UReB4 (Cmmm) / PET-OMat, on slabs that it relaxed and DFT didn't / ⟨γ⟩_Wulff (MLIP-only slab relaxation) 2.40 J/m2 / Wulff area fraction of the predominant crystal form, from slabs optimized solely with a machine-learned interatomic potential 43 % / equilibrium crystal shape (ECS) flatness with MLFF-only slab relaxation 1.04 / equilibrium morphology elongation from slabs optimized solely with a machine-learned force field 1.04 / Wulff shape sphericity from slabs relaxed only with a machine-learned potential 0.94
LiCu2Al (Fm-3m) / r²SCAN / magnetic moment 0.00 μB/atom
MnO4Ti (#18) / r²SCAN / density 4.79 g/cm3 / E_compound − E_competing phases 43 meV per atom / cohesive energy Ec 5.84 eV per atom
CaGa2Nd2O8Sr (#4) / rev-vdW-DF2 / volume 13.0 Å³/atom
In2P4SiZn (010) (#7) / the study of adsorption in HSE06+D4 (starting from r2SCAN+rVV10's structures) / energy of adsorption of hydrogen from D4-corrected HSE06 0.21 eV
IrO47Zr24 (#1) / r²SCAN / largest site-resolved magnetic moment 0.40 Bohr magnetons / magnetization 0.01 T / energy of the lowest non-ferromagnetic order relative to the ferromagnetic state 186 meV per magnetic atom
Cu2In5NiSn (#156) / r²SCAN (remark: +0.47 eV on another face) / r²SCAN relative adsorption energy ΔΔE_ads(COOH − HCOO) 0.88 eV
Cl31CsRe8Se8Te8 (#1) / HSE06+D3 / density 4.81 g/cm3
NiRe7Si8 (#146) / r²SCAN / magnetic moment 0.00 μB/atom
GaInN2 (#33), neutral point defect v_Ga, Ga-rich / r²SCAN / formation energy E_f 7.38 eV
N5Sc4Ta (010) (#71) / r²SCAN / work function 2.14 eV
Ba3GeO5 (#140) / HSE06 / calculated min. direct gap 4.55 eV
AlCaO6SmTi (#7) / r²SCAN / bulk modulus K 201 GPa
As2Cd2Se2Yb3 (#166) / r²SCAN / volume 24.3 Å³/atom
dipotassium cyanamide (#12) / derived from HSE06, and from the study of self-trapping (r2SCAN, with the carrier's self-interaction removed) / calculated band gap minus the self-trapped hole level depth 3.28 eV
Ga3Li2Mg6NaTe12 (#121) / r2SCAN+rVV10 / bulk modulus K 34 GPa
Zn3BeO4 (P-43m) / r2SCAN+rVV10 / volume 10.3 Å³/atom
OS4Zn5 (#82) / r²SCAN / shear elastic modulus 37 GPa / modulus of elasticity 97 GPa
CoCu4Ge (#11), no spin / r²SCAN / formation energy from the elements 0.07 eV per atom
CuGaS4SrZn (#144) / r²SCAN / formation energy from the elements -1.16 eV per atom
AsGaTa (#139) / r²SCAN / formation energy from the elements -0.35 eV per atom
Li12HgCd5S12 (C2) / r2SCAN+rVV10 / bulk modulus K 39 GPa
Ba2ZnGaAsO3 (P21/c) / HSE06 / calculated E_gap 1.23 eV
Cs3AuI2 (P-3m1) / HSE06 / calculated E_gap 3.75 eV
RbHf2N3 (P-3m1) / r²SCAN / density 9.28 g/cm3 / E_compound − E_competing phases -80 meV per atom / cohesive energy Ec 6.19 eV per atom
In3SbSe3 (#6) / r2SCAN+rVV10 / ionisation energy of a hydrogen-like donor 13.3 meV / orbit radius of a donor electron in the hydrogenic model 44.3 angstrom / static permittivity εs in the screened Coulomb potential of a point charge 12.3
AlB4Co4 (#71) / r²SCAN (remark: the magnetic order is undecided) / largest site-resolved magnetic moment 0.34 Bohr magnetons / magnetization 0.00 T / modulus of the electron spin polarization P(EF) 0.00 % / energy of the lowest non-ferromagnetic order relative to the ferromagnetic state -2 meV per magnetic atom
AlNO6Si2Sr2 (#113) / HSE06 / calculated min. direct gap 5.68 eV
Hg7O24Si12 (#191) / HSE06 / formation energy from the elements -2.42 eV per atom
Fe2O8Ti3 (#96) / r2SCAN+U / largest site-resolved magnetic moment 3.32 Bohr magnetons / magnetization 0.00 T / energy of the lowest non-ferromagnetic order relative to the ferromagnetic state -4 meV per magnetic atom
In2PdPt (01-16) (#164) / r²SCAN / specific surface energy 0.88 J/m2
Al2Ge9 (#51) / r²SCAN / density 4.88 g/cm3 / E_compound − E_competing phases 77 meV per atom / cohesive energy Ec 3.75 eV per atom / electronic density of states at the Fermi level N(EF) 0.16 per eV per atom